Computed values

When LaBi3In4O12 (Pm) is calculated with r²SCAN-L, the electron effective mass is 1.00 electron masses. When Y2CdZnAs2O2 (P-4m2) is calculated with PBEsol, the electron effective mass is 1.53 electron masses. When BaSrPbS4 (P21/m) is calculated with PBEsol, the electron effective mass is 0.41 electron masses. We ran LDA on SrAgAuSnS4 (C2) and found that its electron effective mass is 0.35 electron masses. We ran r²SCAN+SOC on Mg2Cd3S2Se3 (Cm) and found that its electron effective mass is 0.18 electron masses. We ran PBEsol on Cd4MgS3TeSe (Cm) and found that its electron effective mass is 0.11 electron masses. We ran r2SCAN on PbCuF4 (C2/m) and found that its electron effective mass is 2.07 electron masses. We ran r2SCAN on CaTiIrGa (F-43m) (remark: doubtful) and found that its electron effective mass is 0.96 electron masses. We ran r2SCAN on Cs2Tl3I4Br (C2/m) and found that its electron effective mass is 1.08 electron masses. We ran rVV10 on Ge4SSe2Te (Pm) and found that its electron effective mass is 0.27 electron masses. We ran r²SCAN+rVV10 on Rb2ZrCl2I4 (C2/m) (remark: doubtful) and found that its electron effective mass is 1.48 electron masses. When Sr3SSe2 (P-3m1) is calculated with r²SCAN+D3(BJ)-ATM, the electron effective mass is 0.40 electron masses. We ran PBEsol on Na2BaSiSe4 (I-42m) and found that its electron effective mass is 0.43 electron masses. We ran r²SCAN+D4 on SrAu2SiSe4 (I222) and found that its electron effective mass is 0.26 electron masses. When Mg6CrWN8 (Cm) is calculated with r2SCAN, the electron effective mass is 2.17 electron masses. When Sb4S2SeTe3 (Cm) is calculated with HSE06+D3(BJ), the electron effective mass is 0.87 electron masses.